DFT results

RPBE predicts that diffusion of Ti along the fcc Ir Σ5 (310)[001] symmetric tilt GB (remark: the same calculation in r2SCAN missed its lab check) has an activation energy for migration of the Ti–vacancy pair on Ir sites along [001] of 1.60 eV, an activation energy for migration of the Ti–vacancy pair on Ir sites along [1-30] of 1.94 eV and a migration energy of the Ti interstitial or interstitialcy along [001] of 0.92 eV.